Crystal; Method; Remark; Result
32.3Al2O3-29Ta2O5-38.7SiO2 glass (mol%); a learned potential; -; "density 4.432 g/cm³; number density 69.55 atoms/nm³; mean coordination of the cations 4.58"
amorphous Si60Na33B7 oxide; r2SCAN+rVV10; a learned potential made the glass; "density 2.359 g/cm³; Young's modulus 49.9 GPa; mean coordination of the cations 4.24; mean bond length 1.907 Å; formation energy -2.77 eV/atom"
amorphous Hf58Al42 oxynitride with 50% N; r2SCAN+rVV10; a learned potential made the glass; "density 7.692 g/cm³; Young's modulus 172 GPa; mean coordination of the cations 5.16; mean bond length 2.037 Å; formation energy -2.50 eV/atom"
amorphous Bi32Pb31Te37 oxide; r2SCAN+rVV10; a learned potential made the glass; "density 7.231 g/cm³; Young's modulus 30.5 GPa; mean coordination of the cations 4.58; mean bond length 2.249 Å; formation energy -1.23 eV/atom"
81.7ZnO-11.2Al2O3-7.1In2O3 glass (mol%); r2SCAN+rVV10; a learned potential made the glass; "density 5.208 g/cm³; Young's modulus 101 GPa; mean coordination of the cations 4.32; mean bond length 1.972 Å; formation energy -1.94 eV/atom"
Co67Sc11B22 glass; r²SCAN; a learned potential made the glass; "density 7.273 g/cm³; mean coordination 12.0; mean bond length 2.465 Å; formation energy -0.0814 eV/atom"
76SnO2·24HfO2 glass; r2SCAN+rVV10; a learned potential made the glass; "density 7.148 g/cm³; Young's modulus 128 GPa; mean coordination of the cations 6.01; mean bond length 2.077 Å; formation energy -2.20 eV/atom"
amorphous Fe60B25Nb15; r²SCAN; a learned potential made the glass; "density 7.488 g/cm³; mean coordination 12.1; mean bond length 2.512 Å; formation energy -0.0306 eV/atom"